Within DFT-PBEsol, the Ga₃AlAs₂Sb₂ (010) surface [Cm, monoclinic] (10.5 Å thick film) is found to have an electron affinity χ of 4.29 eV.
VCo₄Ga₃ [I4/mmm, tetragonal] was studied in DFT-PBEsol, where its formation energy equals -0.34 eV/atom.
Within DFT-PBEsol, the (0001) facet of tricopper silicide (Cu₃Si) [P6₃/mmc, hexagonal] (6.1 Å thick film) (remark: doubtful) is found to have a near-Fermi-level density of states (DOS, window half-width ≈ 0.2 eV) of 0.346 states/eV per atom.
PdTi2Ge2 [P4/mbm] was studied in DFT (LDA), where its near-Fermi-level density of states (DOS, window half-width ≈ 0.2 eV) equals 0.682 states/eV per atom.
Within rMS-RPBEl, AgCu4In [F-43m] is found to have a near-Fermi-level density of states (DOS, window half-width ≈ 0.4 eV) of 0.349 states/eV per atom.
The neutral aluminum vacancy (next to 8 Ru) in Ru₇CoAl₈ [Cmmm, orthorhombic] (32-atom supercell) was studied in DFT-PBEsol, where its near-Fermi-level density of states (DOS, window half-width ≈ 0.4 eV) equals 0.861 states/eV per atom.
the V₂W₅ (001) surface [C2/m, monoclinic] (20.6 Å thick film) was studied in HISS, where its vacuum work function equals 3.89 eV.
Within HSEsol, ScAl₂Si [I-4m2, tetragonal] is found to have a near-Fermi-level density of states (DOS, window half-width ≈ 0.4 eV) of 0.301 states/eV per atom.
Within hybrid DFT (HSE06), indium on the mercury site in CuHgF₅ [P-1, triclinic] (1-in-4 replacement) (remark: doubtful) is found to have a calculated largest eigenvalue gap in the neighborhood of the Fermi level of 1.924 eV.
Within DFT (r2SCAN), calcium on the magnesium site in MgNiP [P4/nmm, tetragonal] (1-in-16 replacement) is found to have a length of lattice vector a of 3.788 Å, a lattice constant c of 5.923 Å, an average distance from the dopant site to its 9 nearest neighbors of 2.816 Å and a volumetric strain based on volume per atom of 1.376 %.
Fr₂MgS₂ [Ibam, orthorhombic] was studied in HLE17, where its calculated largest eigenvalue gap in the neighborhood of the Fermi level equals 3.334 eV and its calculated energy separation between the highest filled and lowest empty states equals 3.334 eV.
Within optB88-vdW, cadmium on the zinc site in Sc₄Pd₂NiZn [R-3m, rhombohedral] (1-in-4 replacement) is found to have a near-Fermi-level density of states (DOS, window half-width ≈ 0.4 eV) of 0.774 states/eV per atom.
The (010) surface of SrSbS2I [P21/m] (7.9 Å film) was studied in hybrid DFT (HSE06), where its ionisation energy equals 5.47 eV.
AcScO₃ [R-3c, rhombohedral] was studied in r²SCAN+D3(BJ)-ATM, where its calculated largest eigenvalue gap in the neighborhood of the Fermi level equals 4.610 eV and its calculated energy separation between the highest filled and lowest empty states equals 4.610 eV.
Within hybrid DFT (HSE06), the ordered ZrSb₀.₅P₀.₅ (11-20) surface [P6₃/mmc, hexagonal] (3.8 Å thick film) (remark: doubtful: it includes the strain energy of another functional's geometry) is found to have a surface energy σ of 1.22 J/m2.
Ti₃Nb₃Si₄ [Amm2, orthorhombic] was studied in DFT-PBEsol, where its length of lattice vector a equals 3.444 Å, its b-axis length equals 9.405 Å and its lattice constant c equals 9.363 Å.
Within MACE-MPA-0 (machine-learned potential), K₂Li₂RhO₄ [C2/m, monoclinic] is found to have a Hill shear modulus of 32.69 GPa, a VRH Young's modulus of 83.22 GPa and a polycrystalline Poisson's ratio ν (Hill average) of 0.273.
Within HISS, Ca3Ir2B [C2/c] is found to have a near-Fermi-level density of states (DOS, window half-width ≈ 0.4 eV) of 0.358 states/eV per atom.
Within DFT (r2SCAN), La₂Ru₃RhGe₄ [P-4m2, tetragonal] is found to have a length of lattice vector a of 4.278 Å and a lattice constant c of 10.27 Å.
Within hybrid DFT (HSE06), Chevrel-phase EuMo₆Se₈ is found to have a maximum atom-resolved spin moment of 6.902 Bohr magnetons.
lanthanum orthoantimonate (LaSbO₄) [I4₁/a, tetragonal] was studied in DFT-PBEsol, where its hole conductivity effective mass (directional harmonic mean) equals 3.704 m0.
Within DFT-PBEsol, the RuCu₅ (100) surface [C2/m, monoclinic] (3.8 Å thick film) is found to have a surface energy σ of 1.95 J/m2.
the MgRuCoSi (110) surface [F-43m, cubic] (12.3 Å thick film) was studied in DFT (LDA), where its vacuum work function equals 4.51 eV.
Within MACE-MPA-0 (machine-learned potential), the neutral oxygen vacancy (site 2 of 2) in Ca₃TaO₆ [R-3, rhombohedral] (supercell size: 40 atoms, reference: pure elements) is found to have a defect formation energy of -1.72 eV.
the Pt₈Sn (110) surface [I4/mmm, tetragonal] (11.8 Å thick film) was studied in optB88-vdW, where its near-Fermi-level density of states (DOS, window half-width ≈ 0.2 eV) equals 1.134 states/eV per atom.
Zr₃Fe₂Rh [P4/mmm, tetragonal] was studied in DFT (r2SCAN), where its net spin moment equals 0.20 Bohr magnetons per atom.
Boron on the carbon site in Zr₃V₃C [Fd-3m, cubic] (1-in-4 replacement) was studied in r²SCAN-L, where its near-Fermi-level density of states (DOS, window half-width ≈ 0.4 eV) equals 1.366 states/eV per atom.
Within DFT (r2SCAN), iodine on the tellurium site (6-fold site) in a sheet of Bi₃Te₄ (I doping level: 25%) (remark: doubtful) is found to have a near-Fermi-level density of states (DOS, window half-width ≈ 0.4 eV) of 0.550 states/eV per atom.
A neutral antimony-on-phosphorus antisite defect in BaSb₂P [C2/m, monoclinic] (32-atom supercell) was studied in hybrid DFT (HSE06), where its calculated largest eigenvalue gap in the neighborhood of the Fermi level equals 0.327 eV and its calculated energy separation between the highest filled and lowest empty states equals 0.327 eV.
Within DFT (r2SCAN), Fe₃Co₂Pd [P4/mmm, tetragonal] is found to have a near-Fermi-level density of states (DOS, window half-width ≈ 0.2 eV) of 0.424 states/eV per atom, a spin polarization near the Fermi level of -42.28 % and a maximum atom-resolved spin moment of 3.209 Bohr magnetons.
Within vdW-DF, CoNi₂Si₆ [C2/m, monoclinic] (remark: doubtful: the k-mesh, or the interpolation on it, may be too coarse) is found to have a near-Fermi-level density of states (DOS, window half-width ≈ 0.4 eV) of 0.185 states/eV per atom.
Boron on the aluminum site (site 3 of 5) in InGa₂Al₅P₈ [Pm, monoclinic] (1-in-10 replacement) was studied in AM05 (remark: doubtful: it includes the strain energy of another functional's geometry), where its substitutional energy equals 1.56 eV.